Computed values

[ωB97M-V without VV10//ωB97X-D3(BJ)] gaseous Si(NEt2)(OMe)3, name: (diethylamino)trimethoxysilane (remark: not checked against measurements): mean static electronic polarizability = 19.2 Å³